First-principles data

Within r2SCAN, a neutral Ga vacancy defect (4-fold site) in Ba2Pt4Ga3Sb (space group C222, orthorhombic) (cell size N_atoms = 30) is found to have an average outward displacement of the defect's nearest neighbors of 0.185 angstrom and a maximum host-atom displacement of 0.188 angstrom.
A neutral Cu vacancy defect (site 1 of 2) in Cu2HgBr3I (space group P1, triclinic) (cell size N_atoms = 35) was studied in r2SCAN, where its average outward displacement of the defect's nearest neighbors equals -0.001 angstrom and its maximum host-atom displacement equals 0.252 angstrom.
A neutral Si vacancy defect in Cu2FeSiSe4 (space group Fmm2, orthorhombic) (cell size N_atoms = 32) was studied in PBEsol, where its average outward displacement of the defect's nearest neighbors equals -0.049 angstrom and its maximum host-atom displacement equals 0.115 angstrom.
A neutral Al vacancy defect (next to 9 Al and 3 Cu) in TiCuAl2 (space group P1, triclinic) (cell size N_atoms = 36) was studied in r2SCAN, where its average outward displacement of the defect's nearest neighbors equals -0.009 angstrom and its maximum host-atom displacement equals 0.069 angstrom.
Within r2SCAN, a neutral Zr vacancy in ZrRh2Cu (space group Fm-3m) (32-atom cell) is found to have an average outward displacement of the defect's nearest neighbors of -0.191 angstrom and a maximum host-atom displacement of 0.191 angstrom.
A neutral Cu antisite on the Zr site in CaZrCu2 (space group P4/mmm, tetragonal) (cell size N_atoms = 32) was studied in r2SCAN, where its average outward displacement of the defect's nearest neighbors equals -0.090 angstrom and its maximum host-atom displacement equals 0.120 angstrom.
A neutral Ni vacancy defect in ZrPtNi4 (space group F-43m, cubic) (cell size N_atoms = 24) was studied in r2SCAN, where its average outward displacement of the defect's nearest neighbors equals -0.040 angstrom and its maximum host-atom displacement equals 0.043 angstrom.
Within r2SCAN, a neutral Al antisite on the Ga site (site 4 of 4) in InGa4AlP6 (space group Pmm2, orthorhombic) (cell size N_atoms = 24) is found to have an average outward displacement of the defect's nearest neighbors of 0.001 angstrom and a maximum host-atom displacement of 0.004 angstrom.
A neutral Hf antisite on the Ni site in HfTiNi2Ge4 (space group P4mm, tetragonal) (cell size N_atoms = 32) was studied in r2SCAN, where its average outward displacement of the defect's nearest neighbors equals 0.096 angstrom and its maximum host-atom displacement equals 0.250 angstrom.
A neutral Te vacancy defect (site 3 of 6) in Mg3Cd2HgTe6 (space group Cm, monoclinic) (cell size N_atoms = 36) was studied in HSE06, where its average outward displacement of the defect's nearest neighbors equals -0.056 angstrom and its maximum host-atom displacement equals 0.925 angstrom.
Within r2SCAN, a neutral Ta vacancy defect (next to 7 Pt, 1 Rh and 4 Ta) in Ta6RhPt5 (space group Immm, orthorhombic) (cell size N_atoms = 36) is found to have an average outward displacement of the defect's nearest neighbors of -0.047 angstrom and a maximum host-atom displacement of 0.159 angstrom.
Within r2SCAN, a neutral Ba vacancy defect (site 4 of 4) in Ba4Au3Al (space group Pmm2, orthorhombic) (cell size N_atoms = 32) is found to have an average outward displacement of the defect's nearest neighbors of 0.098 angstrom and a maximum host-atom displacement of 0.293 angstrom.